Na₂HfSO₆ (#148) was studied in DFT-PBEsol, where its elastic constant C33 equals 302.6 GPa, its elastic constant C44 equals 90.85 GPa, its Poisson's ratio (Hill average) equals 0.264, its longitudinal speed of sound in a polycrystal equals 7.240 km/s, its transverse speed of sound in a polycrystal equals 4.101 km/s and its elastic Debye temperature equals 629.1 K.

Within DFT-PBEsol, Mg₄Sb₂O (#139) is found to have an elastic constant C33 of 117.9 GPa, an elastic constant C44 of 24.73 GPa, a Poisson's ratio (Hill average) of 0.290, a longitudinal speed of sound in a polycrystal of 4.989 km/s, a transverse speed of sound in a polycrystal of 2.714 km/s and an elastic Debye temperature of 337.1 K.